First-principles data

Fe3Al in Fm-3m, at 10 GPa / PET-OMat-S (machine-learned potential) / frequency of the lowest Γ-point optical mode (negative values denote imaginary frequencies): 251.9 cm⁻¹
ScAlO3 in P4/mbm / GGA-PBEsol / frequency of the lowest Γ-point optical mode (negative values denote imaginary frequencies): -187.5 cm⁻¹
ScInGa2S6 in P-3m1 / SevenNet-l3i5 (machine-learned potential) / frequency of the lowest Γ-point optical mode (negative values denote imaginary frequencies): -94.00 cm⁻¹
ordered HgSe0.5Te0.5 in P3m1 / GGA-PBE / frequency of the lowest Γ-point optical mode (negative values denote imaginary frequencies): 18.15 cm⁻¹
CdHgS2 in P-4m2, -1.5% biaxial strain in the (001) plane / GGA-PBE / frequency of the lowest Γ-point optical mode (negative values denote imaginary frequencies): 33.83 cm⁻¹
Nb2O5 in Pmmn, uniaxial strain ∥ [001]: -2% / GGA-PBEsol / frequency of the lowest Γ-point optical mode (negative values denote imaginary frequencies): 29.02 cm⁻¹
CuAu-ordered GaSb0.5As0.5 in P-4m2, (100) biaxial strain, ε∥ = +2.25%, ε⊥ = 0 / PET-OMAD-S+D3(BJ) (machine-learned potential) / frequency of the lowest Γ-point optical mode (negative values denote imaginary frequencies): 68.26 cm⁻¹
P2TeO8 in C2/m / MACE-MPA-0+D3(BJ) (machine-learned potential) / frequency of the lowest Γ-point optical mode (negative values denote imaginary frequencies): -70.92 cm⁻¹
ordered Si0.375Ge0.625 in Pmm2, +1.5% (100) biaxial strain / GFN1-xTB (tight binding) / frequency of the lowest Γ-point optical mode (negative values denote imaginary frequencies): 68.98 cm⁻¹
L12 La3In in Pm-3m, +1% (110) biaxial strain / GGA-PBE / frequency of the lowest Γ-point optical mode (negative values denote imaginary frequencies): 39.77 cm⁻¹
HfSSe in P3m1, at 1 GPa / PBE+D3(BJ) / frequency of the lowest Γ-point optical mode (negative values denote imaginary frequencies): 111.0 cm⁻¹
MgSrO4 in I422 / GGA-PBEsol / frequency of the lowest Γ-point optical mode (negative values denote imaginary frequencies): -125.6 cm⁻¹